First-principles data

Crystal, Theory, Remark, "ΔE_hop, easy direction [eV]"
"Mo adatom on Nb(2 ML)/Mo(110), pseudomorphic", r2SCAN+rVV10, not checked against measurements; the added element's arrangement is assumed, 0.275
one Ru adatom on 0.25 ML S/Cu(100), RPBE, not checked against measurements; functionals disagree on its spin; the added element's arrangement is assumed, 1.287